Q: What does optB88-vdW give for cubic TiPtSi (space group F-43m, cubic)?
A: The modulus of rigidity (Hill average) is 65.70 GPa, the Hill-averaged Young's modulus is 173.9 GPa, the C<sub>11</sub> is 222.8 GPa, the C<sub>12</sub> is 135.4 GPa and the C<sub>44</sub> is 86.37 GPa.

Task: estimate the GGA-PBE result for wurtzite SiGe (space group P63mc).
Answer: theoretical min. direct gap 0.393 eV

Q: What does GGA-PBE give for SnSi5C6 (space group P3m1) (at 1.5 GPa)?
A: The effective mass of electrons is 0.41 mₑ.

Q: What does GGA-PBEsol give for tetragonal ordered In<sub>0.5</sub>Sc<sub>0.5</sub>N (space group P-4m2, tetragonal) (on the lattice of GaScN2)?
A: The mean nearest-neighbour (NN) spacing is 2.009 Å and the average In-site bond length (4 nearest neighbors) is 2.058 Å.

Task: estimate the HSE06@PBE result for orthorhombic AlOF (space group Pmmn, orthorhombic).
Answer: theoretical E<sub>gap</sub> 7.39 eV

Q: What does PET-OMAD-S+D3(BJ) (machine-learned potential) give for monoclinic ordered In<sub>0.5</sub>Al<sub>0.5</sub>Sb (space group Cm, monoclinic)?
A: The heat of formation is 0.00 eV/atom.

Q: What does r2SCAN meta-GGA give for tetragonal MnFe<sub>3</sub>Pd<sub>2</sub>Ni<sub>2</sub> (space group P4mm, tetragonal)?
A: The density of states N(E) averaged over approximately E<sub>F</sub> ± 0.2 eV is 0.668 states/eV per atom, the spin polarisation near the Fermi level is -59.95 % and the largest on-site spin moment is 3.822 μB.

Q: What does GGA-PBE give for InCu7O4 (space group P2/m) (+3% biaxial strain in the (100) plane, other dimensions held)?
A: The theoretical min. direct gap is 0.766 eV.